First-principles data

Q: What does PBEsol at r²SCAN's lattice give for the B_Al–Y_Al complex in 2H-aluminium nitride (charge -1, Cs symmetry)?
A: The defect bond length d_B-N (shortest) is 1.512 Å.